Task: estimate the r²SCAN+D3(BJ) result for ordered Ga0.5Al0.5Te0.5S0.5 (P3m1, No. 156).
Answer: lattice constant a 3.836 Å, lattice constant c 8.141 Å, density 4.104 g/cm³, mean distance to the nearest neighbour 2.457 Å, shortest distance from S to its first shell of neighbours 2.384 Å and longest distance from S to its first shell of neighbours 2.384 Å

Q: What does r²SCAN give for PbS (P21/m, No. 11) (at p = 3 GPa)?
A: The lattice constant a is 5.749 Å, the lattice constant b is 3.925 Å, the lattice constant c is 9.700 Å, the density is 7.263 g/cm³, the mean distance to the nearest neighbour is 2.711 Å and the shortest distance from S to its first shell of neighbours is 2.682 Å.
Measurements on PbS (cubic, Fm-3m) at ambient pressure find a density of 7.6 g/cm³ (298 K).